Compound & Symmetry & System & Functional & Remark & Surface energy per unit area [J/m²] \\
\hline
orthorhombic magnesium ditelluride (MgTe2) & Pnnm & (010) surface, film thickness 10.6 Å & LDA & doubtful: it includes the strain energy of another functional's geometry & 0.4 \\
Mg2LaZn2Sn2 & R-3m & (11-20) surface, 4.7 Å film & r2SCAN+SOC & doubtful: it includes the strain energy of another functional's geometry & 0.7 \\
hexagonal Hf2NiAsP & P63/mmc & (10-10) surface, film thickness 9.8 Å & PBEsol & - & 2.1 \\
InGaAl2O6 & C2/c & (100) surface, 8.0 Å film & MACE-MPA-0+D3(BJ) (machine-learned potential) & - & 0.5 \\
orthorhombic Ge3O4 & Pbam & (010) surface, film thickness 12.5 Å & LDA & doubtful: it includes the strain energy of another functional's geometry & 0.5 \\
orthorhombic WPt5 & Cmmm & (010) surface, film thickness 5.9 Å & PET-MAD-S 1.6 (machine-learned potential) & - & 1.7 \\
rhombohedral Ga5NP3As & R3m & (11-20) surface, film thickness 7.5 Å & PBEsol & - & 0.6 \\
tetragonal SrMgLaIn & P4mm & (110) surface, film thickness 11.1 Å & r2SCAN+SOC & doubtful: it includes the strain energy of another functional's geometry & 0.7 \\
LiInSi2O6 clinopyroxene & - & (001) surface, film thickness 5.1 Å & r2SCAN+D4 & doubtful: it includes the strain energy of another functional's geometry & 1.6 \\
ZrNbRu2 & Fm-3m & (110) surface, 9.0 Å film & rev-vdW-DF2 & doubtful: it includes the strain energy of another functional's geometry & 2.1 \\
orthorhombic NbNiGe & Pnma & (100) surface, film thickness 6.2 Å & r2SCAN+rVV10 & - & 3.0 \\
MgSc3Ni2 & P4/mmm & (110) surface, 6.7 Å film & PBEsol & - & 1.3 \\